DFT results

According to r2SCAN meta-GGA, Sr3Pd3Al2 (Pnma) has a ⟨V_Bader⟩(Sr) of 21.1 Å^3, a ⟨V_Bader⟩(Pd) of 35.9 Å^3 and a ⟨V_Bader⟩(Al) of 14.9 Å^3.
According to r2SCAN meta-GGA, La2Au3Ga6 (P-62m) has a ⟨V_Bader⟩(La) of 22.4 Å^3, a ⟨V_Bader⟩(Au) of 26.3 Å^3 and a ⟨V_Bader⟩(Ga) of 17.9 Å^3.
At the r2SCAN meta-GGA level, Li2IrO4 (C2/m) shows a ⟨V_Bader⟩(Li) of 3.1 Å^3, a ⟨V_Bader⟩(Ir) of 11.4 Å^3 and a ⟨V_Bader⟩(O) of 14.9 Å^3.
According to r2SCAN meta-GGA, Na5Sn2 (R-3m) has a ⟨V_Bader⟩(Na) of 11.6 Å^3 and a ⟨V_Bader⟩(Sn) of 64.9 Å^3.
According to r2SCAN meta-GGA, Zr2IrPd (P2_1/m) has a ⟨V_Bader⟩(Zr) of 13.8 Å^3, a ⟨V_Bader⟩(Ir) of 25.3 Å^3 and a ⟨V_Bader⟩(Pd) of 21.9 Å^3.
At the r2SCAN meta-GGA level, Ba2CuGa7 (P-4m2) shows a ⟨V_Bader⟩(Ba) of 25.8 Å^3, a ⟨V_Bader⟩(Cu) of 18.5 Å^3 and a ⟨V_Bader⟩(Ga) of 21.1 Å^3.
At the r2SCAN meta-GGA level, HfRh3Ge2 (P6_3/mmc) shows a ⟨V_Bader⟩(Hf) of 13.0 Å^3, a ⟨V_Bader⟩(Rh) of 16.7 Å^3 and a ⟨V_Bader⟩(Ge) of 13.8 Å^3.
At the r2SCAN meta-GGA level, CaLa2Cu2 (P4/mbm) shows a ⟨V_Bader⟩(Ca) of 21.1 Å^3, a ⟨V_Bader⟩(La) of 28.6 Å^3 and a ⟨V_Bader⟩(Cu) of 28.9 Å^3.
According to r2SCAN meta-GGA, Cs3Hg2F9 (P-3m1) has a ⟨V_Bader⟩(Cs) of 34.3 Å^3, a ⟨V_Bader⟩(Hg) of 15.4 Å^3 and a ⟨V_Bader⟩(F) of 16.2 Å^3.
At the r²SCAN+rVV10 level, K3Ce3GeS8 (R-3m) shows a ⟨V_Bader⟩(K) of 21.7 Å^3, a ⟨V_Bader⟩(Ce) of 19.2 Å^3, a ⟨V_Bader⟩(Ge) of 17.2 Å^3 and a ⟨V_Bader⟩(S) of 33.8 Å^3.
At the r2SCAN meta-GGA level, ZrAuGe (Pnma) shows a ⟨V_Bader⟩(Zr) of 15.1 Å^3, a ⟨V_Bader⟩(Au) of 21.8 Å^3 and a ⟨V_Bader⟩(Ge) of 17.7 Å^3.
At the r2SCAN meta-GGA level, tellurium dioxide (C2) shows a ⟨V_Bader⟩(Te) of 18.1 Å^3 and a ⟨V_Bader⟩(O) of 14.8 Å^3.
At the r²SCAN+U level, Cs2MnZr3O8 (R3m) shows a ⟨V_Bader⟩(Cs) of 35.9 Å^3, a ⟨V_Bader⟩(Mn) of 11.2 Å^3, a ⟨V_Bader⟩(Zr) of 10.4 Å^3 and a ⟨V_Bader⟩(O) of 16.6 Å^3.
According to r2SCAN meta-GGA, Mg6PtZn5 (P2/m) has a ⟨V_Bader⟩(Mg) of 6.1 Å^3, a ⟨V_Bader⟩(Pt) of 35.1 Å^3 and a ⟨V_Bader⟩(Zn) of 26.2 Å^3.
At the r2SCAN meta-GGA level, trilithium heptaphosphide (P2_12_12_1) shows a ⟨V_Bader⟩(Li) of 4.0 Å^3 and a ⟨V_Bader⟩(P) of 26.5 Å^3.
According to r2SCAN meta-GGA, NaTbSi2O6 (P-1) has a ⟨V_Bader⟩(Na) of 8.9 Å^3, a ⟨V_Bader⟩(Tb) of 14.4 Å^3, a ⟨V_Bader⟩(Si) of 2.8 Å^3 and a ⟨V_Bader⟩(O) of 17.7 Å^3.